First-principles data

Crystal, Symmetry, Case, Method, Remark, Result
orthorhombic MgGe2O5, Cmcm, -, r²SCAN, -, compression modulus 188 GPa
triclinic CaGd4O7, P-1, -, Boltzmann equation in r2SCAN, -, off-diagonal share of the lattice thermal conductivity at 300 K from r2SCAN Boltzmann transport 20.95 %; average relative linewidth ⟨Γ/ω⟩ at 300 K from the r2SCAN phonon Boltzmann equation 2.69 %
tetragonal Nb5Se2, I4/mmm, -, r²SCAN, -, "energy width of the hyperbolic regime 0.00 eV; CIELAB chroma C*ab 7; lightness in CIE L*a*b* colour space 76; a* (+ red, − green) 4; colour coordinate b* 6; minimum plasma energy over polarizations 2.14 eV"
Sr2La2MgSn3O12, P1, -, r²SCAN, -, calculated bandgap 3.5 eV
rhombohedral Bi3O3S(10-14) slab, R-3, -, r²SCAN, -, surface energy per unit area 0.2 J m⁻²
alpha-Sr2V2O7, -, -, HSE, -, electronic contribution to the dielectric constant 3.22; lowest optical phonon frequency at Γ 42 cm^-1; maximum zone-center phonon frequency with LO-TO splitting 1003 cm^-1
Sc4Ni3Al16, P4/mmm, -, r²SCAN, -, compression modulus 105 GPa
orthorhombic Co2Ge(013) slab, Pnma, -, r²SCAN, -, surface energy per unit area 1.4 J m⁻²
cubic LaBe13, Fm-3c, -, r²SCAN, -, heat of formation -0.1 eV/atom
tetragonal CaMgAl3(110) slab, I-4m2, -, r²SCAN, -, WF 3.9 eV
orthorhombic Er11Ir4Tl9, Cmmm, -, "Meep, on r2SCAN", -, 365 nm extinction ratio as a wire-grid polarizer 27.1 dB; WGP transmittance at 365 nm 66 %
CuAl2-type FeSn2(101) slab, -, -, r²SCAN, -, surface energy per unit area 0.8 J m⁻²
tetragonal LiMg2InTe4(102) slab, I-42m, -, r2SCAN+rVV10, -, ionization energy 5.7 eV
hexagonal BaHfSi3O9, P-6c2, -, r²SCAN, -, shear elastic modulus 54 GPa; elastic modulus (E) 139 GPa
ZnGaAsS, R3m, "temperature: 300, mass of: S, mass: 79.3", "Boltzmann equation in r2SCAN, with S's mass set to 79.3", -, "coherence fraction κC/(κP + κC) at 300 K from r2SCAN BTE calculations with one element's mass modified 0.49 %; four-phonon contribution to the total scattering rate of heat-carrying phonons at 300 K with one element's mass modified (BTE, r2SCAN) 9.4 %; phonon MFP at 50% κL accumulation at 300 K from the r2SCAN BTE with the atomic mass of one element modified 105.0 nm; lattice thermal conductivity along the a axis at 300 K from the Boltzmann transport equation in r2SCAN with the atomic mass of one element changed 16.76 W m⁻¹ K⁻¹; b-axis lattice thermal conductivity at 300 K (BTE, r2SCAN) with the atomic mass of one element changed 16.76 W m⁻¹ K⁻¹; phonon thermal conductivity in the c direction at 300 K from the BTE with r2SCAN force constants and one element assigned a different mass 16.09 W m⁻¹ K⁻¹"
orthorhombic PrAsTe, Pnma, -, HSE, 4f levels left out, calculated smallest valence-to-conduction band separation at the same k-point 0.47 eV